DFT results

* Bi2AsP5S12 [Pm, monoclinic]: r²SCAN+D3(BJ) (remark: doubtful: the cell and its end members may not have kept one structure) energy of mixing from BiAs3S6 and BiP3S6 in the P21/m structure 0.811 meV/atom
* ordered Mg0.25Zn0.75WO4 [P2, monoclinic]: DFT (PBEsol) mean electron mass 1.44 electron masses